## MgCd2Zn5S8 (P3m1)
DFT-PBEsol results
remark: doubtful: it includes the strain energy of another functional's geometry
formation energy: -0.82 eV/atom

## ordered PbS₀.₅Se₀.₅ (P4/mmm, No. 123)
DFT-PBEsol results
formation energy: -0.53 eV/atom